Computed values

At the PBEsol level, Cl₂INa₃ [C2/c, #15] shows an effective mass of electrons of 0.34 m_0.

At the WC level, the (112̄0) ferroelectric lithium tantalate surface (slab thickness = 5.1 Å) (remark: doubtful: it includes the strain energy of another functional's geometry) shows a surface energy per unit area of 1.26 J/m².

At the r2SCAN level, the (010) surface of Rh2SiGe [Pmc21] (6.4 Å film) shows a surface energy per unit area of 2.29 J/m².

According to r2SCAN+D3(BJ), a sheet of Bi2Te2Se [R-3m] (2 layers) has an ionization potential of 5.22 eV.

According to PBEsol, WN [P63mc] has a mean density of states in a window of roughly ±0.4 eV centred on E_F of 0.652 states/eV per atom.

At the PBE0@PBE level, the (001) surface of LiH [Fm-3m] (4.0 Å film) shows an ionization potential of 5.09 eV.

According to LDA, HfO₄S₂Te₂Zr₃ [P1, #1] has a directional harmonic mean hole mass ⟨1/m_h*⟩⁻¹ of 0.622 m_0 and an E_mix (ref. Zr₂O₂STe and Hf₂O₂STe, both P21) of -0.831 meV per atom.

According to PBEsol, the (112̄0) ordered Ga₀.₆In₀.₄Sb surface [R3m, #160] (slab thickness = 4.4 Å) has a calculated E_gap of 0.99 eV. Measurements on bulk Ga0.6In0.4Sb (alloy, F-43m) find a band gap of 0.4 eV (polycrystal, 300 K, electrical and optical).

According to PBEsol, the (001) α-PbO2-type titanium dioxide surface (slab thickness = 9.8 Å) has an electron affinity of 4.45 eV. When TiO2 (phase not stated) is measured, the electron affinity is 4 eV.

At the PBEsol level, the (112̄0) ordered In₀.₅Ga₀.₅P surface [P3m1, #156] (slab thickness = 8.1 Å) shows an electron affinity of 3.84 eV.

At the PBEsol level, ordered TiGe₀.₅Si₁.₅ [C2, #5] shows an atomic volume of 14.2 A^3/atom.

At the PET-OMat-S (machine-learned potential) level, Se replacing Sb in hexagonal rubidium antimonide (1-in-6 replacement) shows a substitution energy of -1.30 eV.

At the LDA level, ordered Si₀.₅Ge₀.₂₅Sn₀.₂₅ [P3m1, #156] (remark: doubtful: it includes the strain energy of another functional's geometry) shows a formation enthalpy of 0.15 eV atom⁻¹.

At the PBEsol+D3 level, Li₂SiO₃ (lithium metasilicate) [Cmc2₁, #36] shows a calculated E_gap of 5.29 eV.

According to PBEsol, HfN₅NbZr₃ [Imm2, #44] has a mean density of states in a window of roughly ±0.4 eV centred on E_F of 0.359 states/eV per atom.

According to PBEsol, Ca₆GeO₂Sn [P4/mmm, #123] (remark: doubtful) has a second-order elastic constant C44 of 52.89 GPa, a polycrystalline Poisson's ratio ν (Hill average) of 0.191, an isotropic aggregate V_P of 5.855 km/s, a v_t (polycrystal) of 3.618 km/s and a Debye temperature from elastic constants of 430.2 K.

According to LDA, the (100) ordered Ge₀.₇₅Si₀.₂₅ surface [P4̄m2, #115] (5.9 Å film with H-terminated surfaces) has an electron affinity of 3.23 eV.

At the PBE level, the (112̄0) Pb₄S₂Se₃Sn surface [R3̄m, #166] (slab thickness = 8.6 Å) shows a nearest-neighbor distance averaged over all atoms of 2.781 angstrom, a film thickness (nucleus to nucleus) of 6.531 angstrom and a smallest interatomic separation of 2.751 angstrom.

According to LDA, a nanosheet of WO₂Br₂ (tungsten dioxydibromide) [Pmma, #51] (1 ML) has a calculated E_gap of 0.57 eV.

According to r2SCAN, Si₃Ti₃V₂ [P6₃/mcm, #193] has a mean density of states in a window of roughly ±0.4 eV centred on E_F of 0.622 states/eV per atom.

According to PBE, the (112̄0) InScSe₃ surface [P6₃/mmc, #194] (slab thickness = 4.3 Å) has a calculated smallest valence-to-conduction band gap at the same k-point of 1.479 eV.

According to PBE, the (100) surface of SiGeO4 [Cmmm] (12.3 Å film) has an ionization potential of 8.03 eV.

According to PBEsol, As₂O₆Sr [P3̄1m, #162] has an atomic volume of 12.7 A^3/atom.

At the r2SCAN+rVV10 level, C₆Ta₄TiW [C2/m, #12] shows a mean density of states in a window of roughly ±0.4 eV centred on E_F of 0.315 states/eV per atom.

At the PBE+D3(BJ) level, Sb replacing S (next to 3 Re) in ReS₄V [P6̄m2, #187] (25% Sb substitution) shows a mean density of states in a window of roughly ±0.4 eV centred on E_F of 0.421 states/eV per atom, a spin polarisation near the Fermi level of -15.16 %, a net magnetic moment of the simulation cell (spin only) of 0.453 μ_B and a largest local spin magnetic moment μ_spin of 0.420 μ_B.

At the HSE06 level, BrClV [Cm, #8] shows a calculated largest eigenvalue gap in the neighborhood of the Fermi level of 3.954 eV, a calculated E_LUMO − E_HOMO of 3.954 eV and a largest local spin magnetic moment μ_spin of 2.460 μ_B.

According to LDA, a neutral H interstitial defect in rock salt tin antimonide [Fm3̄m, #225] (32-site supercell, μ_Sb at the Sb-rich limit) (remark: doubtful: it includes the strain energy of another functional's geometry) has a defect formation enthalpy ΔH_f of 0.52 eV.

According to PBEsol, the (001) CoNiSi₄ surface [C2/m, #12] (slab thickness = 12.9 Å) has a mean density of states in a window of roughly ±0.2 eV centred on E_F of 0.363 states/eV per atom.

At the PBEsol level, neutral Sr on the Ba site (next to 8 Ba) in ordered Ba₀.₇₅Sr₀.₂₅ [Fm3̄m, #225] (32-site supercell) shows a mean density of states in a window of roughly ±0.4 eV centred on E_F of 1.432 states/eV per atom.

At the PET-OMat-S+D3(BJ) (machine-learned potential) level, CdCuS₄ScZn [I4̄, #82] shows a v_t (polycrystal) of 2.003 km/s and a Debye temperature from elastic constants of 243.6 K.

At the PET-OMat-S (machine-learned potential) level, ordered NiGe₀.₅Si₀.₅ [Pmc2₁, #26] shows a min. optical phonon freq. at Γ (imag. as negative) of 121.0 1/cm.

At the MACE-MPA-0 (machine-learned potential) level, Co₃Ni₄Pd₈Pt [R3m, #160] shows an atomic volume of 13.7 A^3/atom.